Compound  Space group  Method  Colour CIELAB (L*)  Colour CIELAB (a*)  Colour CIELAB (b*)  Colour CIELAB (C*)
BaMg₂InSn  P4/nmm  DFT-r2SCAN  74  -3  -4  5
Sr₆IrAu  C2/m  r2SCAN+rVV10  79  0.00  9  9